First-principles data

Within r²SCAN, ordered Ta0.5Nb0.5Zn [P4/mmm, #123] is found to have an unscreened intraband plasma energy of 5.65 eV, a smallest principal value of unscreened ħω_p of 3.58 eV, a lowest plasmon energy of 17.02 eV, a solar absorptance of an opaque sample of 42 %, a visible light transmittance of a 10 nm film of 26 % and a spectral width of the indefinite-permittivity range of 0.00 eV.
LaMg4Pt [Pmma] was studied in r²SCAN, where its unscreened intraband plasma energy equals 3.40 eV, its smallest principal value of unscreened ħω_p equals 2.79 eV, its lowest plasmon energy equals 11.11 eV, its plasmonic FOM (−Re ε/Im ε) at 633 nm equals 0.75, its solar absorptance of an opaque sample equals 35 % and its visible light transmittance of a 10 nm film equals 31 %.
Ta7Ir6B8 [P6/m, #175] was studied in r²SCAN, where its unscreened intraband plasma energy equals 3.11 eV, its smallest principal value of unscreened ħω_p equals 2.06 eV, its solar absorptance of an opaque sample equals 39 %, its visible light transmittance of a 10 nm film equals 19 %, its spectral width of the indefinite-permittivity range equals 0.00 eV and its mean interband ε″ (800–2500 nm) equals 49.
Nb4CN [C2/m, #12] was studied in r²SCAN, where its unscreened intraband plasma energy equals 4.97 eV, its smallest principal value of unscreened ħω_p equals 4.75 eV, its lowest plasmon energy equals 19.43 eV, its solar absorptance of an opaque sample equals 43 %, its visible light transmittance of a 10 nm film equals 20 % and its spectral width of the indefinite-permittivity range equals 0.00 eV.
Within r²SCAN, ordered Mg0.75Zn0.25Pd [I4/mmm, #139] is found to have an unscreened intraband plasma energy of 7.11 eV, a smallest principal value of unscreened ħω_p of 5.60 eV, a lowest plasmon energy of 14.84 eV, a plasmonic FOM (−Re ε/Im ε) at 633 nm of 0.97, a solar absorptance of an opaque sample of 27 % and a visible light transmittance of a 10 nm film of 41 %.
Within r²SCAN, Sr2Ga3Al4Sn [P-4m2] is found to have an unscreened intraband plasma energy of 4.78 eV, a smallest principal value of unscreened ħω_p of 1.72 eV, a lowest plasmon energy of 12.79 eV, a solar absorptance of an opaque sample of 38 %, a visible light transmittance of a 10 nm film of 15 % and a spectral width of the indefinite-permittivity range of 0.48 eV.
CoNiPt4 [P4/mmm, #123] was studied in r²SCAN, where its unscreened intraband plasma energy equals 7.01 eV, its smallest principal value of unscreened ħω_p equals 5.83 eV, its plasmonic FOM (−Re ε/Im ε) at 633 nm equals 0.64, its solar absorptance of an opaque sample equals 26 %, its visible light transmittance of a 10 nm film equals 18 % and its spectral width of the indefinite-permittivity range equals 0.00 eV.
Within r²SCAN, PtCu2Ga2 [C2/m, #12] is found to have an unscreened intraband plasma energy of 6.53 eV, a smallest principal value of unscreened ħω_p of 5.68 eV, a lowest plasmon energy of 16.63 eV, a plasmonic FOM (−Re ε/Im ε) at 633 nm of 0.44, a solar absorptance of an opaque sample of 33 % and a visible light transmittance of a 10 nm film of 25 %.
Within r²SCAN, CaY2Pt9 [R-3m, #166] is found to have an unscreened intraband plasma energy of 3.68 eV, a smallest principal value of unscreened ħω_p of 2.87 eV, a plasmonic FOM (−Re ε/Im ε) at 633 nm of 0.30, a solar absorptance of an opaque sample of 37 %, a visible light transmittance of a 10 nm film of 22 % and a spectral width of the indefinite-permittivity range of 0.00 eV.
Within r²SCAN, ScMgZn4 [F-43m] is found to have an unscreened intraband plasma energy of 5.49 eV, a lowest plasmon energy of 12.85 eV, a plasmonic FOM (−Re ε/Im ε) at 633 nm of 0.99, a solar absorptance of an opaque sample of 31 %, a visible light transmittance of a 10 nm film of 23 % and a mean interband ε″ (800–2500 nm) of 47.
Zn7In [Fm-3m, #225] was studied in r²SCAN, where its unscreened intraband plasma energy equals 11.81 eV, its lowest plasmon energy equals 11.87 eV, its plasmonic FOM (−Re ε/Im ε) at 633 nm equals 8.0, its solar absorptance of an opaque sample equals 8 %, its visible light transmittance of a 10 nm film equals 24 % and its mean interband ε″ (800–2500 nm) equals 7.9.
Within r²SCAN, Ba2SrCaPt [P4/mmm, #123] is found to have an unscreened intraband plasma energy of 2.71 eV, a smallest principal value of unscreened ħω_p of 2.60 eV, a lowest plasmon energy of 5.14 eV, a plasmonic FOM (−Re ε/Im ε) at 633 nm of 0.68, a solar absorptance of an opaque sample of 46 % and a visible light transmittance of a 10 nm film of 56 %.
Within r²SCAN, Cu4Zn2Ge [Cmmm] is found to have an unscreened intraband plasma energy of 7.21 eV, a smallest principal value of unscreened ħω_p of 6.93 eV, a lowest plasmon energy of 13.98 eV, a plasmonic FOM (−Re ε/Im ε) at 633 nm of 1.1, a solar absorptance of an opaque sample of 24 % and a visible light transmittance of a 10 nm film of 26 %.
Mg2RhIn3 [Pmma, #51] was studied in r²SCAN, where its unscreened intraband plasma energy equals 4.42 eV, its smallest principal value of unscreened ħω_p equals 3.66 eV, its lowest plasmon energy equals 12.41 eV, its plasmonic FOM (−Re ε/Im ε) at 633 nm equals 0.16, its solar absorptance of an opaque sample equals 36 % and its visible light transmittance of a 10 nm film equals 15 %.
ScNiCu4 [F-43m, #216] was studied in r²SCAN, where its unscreened intraband plasma energy equals 4.45 eV, its lowest plasmon energy equals 9.52 eV, its plasmonic FOM (−Re ε/Im ε) at 633 nm equals 0.64, its solar absorptance of an opaque sample equals 37 %, its visible light transmittance of a 10 nm film equals 27 % and its mean interband ε″ (800–2500 nm) equals 39.
AgGa [Pnma] was studied in r²SCAN, where its unscreened intraband plasma energy equals 5.90 eV, its smallest principal value of unscreened ħω_p equals 4.52 eV, its lowest plasmon energy equals 11.75 eV, its plasmonic FOM (−Re ε/Im ε) at 633 nm equals 0.64, its solar absorptance of an opaque sample equals 28 % and its visible light transmittance of a 10 nm film equals 14 %.
Within r²SCAN, Cr7Se8 [C2/m, #12] is found to have an unscreened intraband plasma energy of 1.87 eV, a smallest principal value of unscreened ħω_p of 1.63 eV, a lowest plasmon energy of 20.28 eV, a solar absorptance of an opaque sample of 61 %, a visible light transmittance of a 10 nm film of 66 % and a spectral width of the indefinite-permittivity range of 0.00 eV.
Y5AgZn4 [P4/mmm, #123] was studied in r²SCAN, where its unscreened intraband plasma energy equals 3.65 eV, its smallest principal value of unscreened ħω_p equals 3.19 eV, its lowest plasmon energy equals 12.40 eV, its solar absorptance of an opaque sample equals 47 %, its visible light transmittance of a 10 nm film equals 30 % and its spectral width of the indefinite-permittivity range equals 0.00 eV.
Within r²SCAN, Mg2NbRh4In [P4/mmm, #123] is found to have an unscreened intraband plasma energy of 3.43 eV, a smallest principal value of unscreened ħω_p of 3.14 eV, a lowest plasmon energy of 14.87 eV, a solar absorptance of an opaque sample of 45 %, a visible light transmittance of a 10 nm film of 18 % and a spectral width of the indefinite-permittivity range of 0.00 eV.
Within r²SCAN, CaPt2In3 [Pn-3m, #224] is found to have an unscreened intraband plasma energy of 4.23 eV, a lowest plasmon energy of 12.06 eV, a plasmonic FOM (−Re ε/Im ε) at 633 nm of 1.1, a solar absorptance of an opaque sample of 29 %, a visible light transmittance of a 10 nm film of 41 % and a mean interband ε″ (800–2500 nm) of 55.
Mg2MoIr5B2 [P4/mbm, #127] was studied in r²SCAN, where its unscreened intraband plasma energy equals 3.75 eV, its smallest principal value of unscreened ħω_p equals 2.92 eV, its lowest plasmon energy equals 17.10 eV, its solar absorptance of an opaque sample equals 47 %, its visible light transmittance of a 10 nm film equals 22 % and its spectral width of the indefinite-permittivity range equals 0.15 eV.
Within r²SCAN, Mg2TiIr5Si2 [P4/mbm, #127] is found to have an unscreened intraband plasma energy of 4.13 eV, a smallest principal value of unscreened ħω_p of 1.78 eV, a lowest plasmon energy of 20.98 eV, a solar absorptance of an opaque sample of 43 %, a visible light transmittance of a 10 nm film of 23 % and a spectral width of the indefinite-permittivity range of 0.00 eV.
Within r²SCAN, Hf2NbTe [P4/mmm, #123] is found to have an unscreened intraband plasma energy of 4.19 eV, a smallest principal value of unscreened ħω_p of 3.29 eV, a lowest plasmon energy of 13.68 eV, a plasmonic FOM (−Re ε/Im ε) at 633 nm of 0.11, a solar absorptance of an opaque sample of 44 % and a visible light transmittance of a 10 nm film of 27 %.
InHf4N3 [P63/mmc] was studied in r²SCAN, where its unscreened intraband plasma energy equals 2.85 eV, its smallest principal value of unscreened ħω_p equals 2.78 eV, its lowest plasmon energy equals 14.95 eV, its plasmonic FOM (−Re ε/Im ε) at 633 nm equals 0.18, its solar absorptance of an opaque sample equals 37 % and its visible light transmittance of a 10 nm film equals 18 %.